Calculated properties

With r²SCAN, we obtain for Pb2HfGeN4 (Cm) an average nearest-neighbor distance at the 3-coordinate Pb site of 2.398 Å.

With r²SCAN+rVV10, we obtain for monoclinic Sn₂Pb₂S₂TeSe (Pm) an average nearest-neighbor distance at the 3-coordinate Pb site of 2.954 Å.

With r²SCAN, we obtain for Sr4CdPbP2As2 (Pm) an average nearest-neighbor distance at the 3-coordinate Pb site of 2.812 Å.

With r²SCAN, we obtain for monoclinic Pb₂Te₅ (C2/m) an average nearest-neighbor distance at the 3-coordinate Pb site of 3.034 Å.